DFT results

| crystal | case | theory | remark | result |
|---|---|---|---|---|
| bare molybdenum(110) | reaction Mo(C6H6)2 → C12H11Mo* + H* (by C-H scission) at a full inhibitor layer of acetic acid (bound by AcOH → C2H3O* + O* + ½ H2; 3.9 per nm²), less one molecule per cell,, cell footprint 1.54 nm² | r²SCAN+rVV10 | not checked against measurements; a spectator ligand has slipped on or left its metal; a structure isn't fully relaxed; the inhibitors move aside, over an unknown barrier | reaction energy to the adsorbed products, relative to the separated reactants -1.73 eV |
| the reaction H2O* → OH* + H* on Ru(10-15) precovered with 13.3 O per nm² | 1.35 nm² cell | RPBE//rev-vdW-DF2 | not checked against measurements; the layer rearranges into a higher form than its reference, and a lower one may exist; the search may have missed a lower arrangement of the layer | Δ_rE for separately adsorbed species 1.24 eV |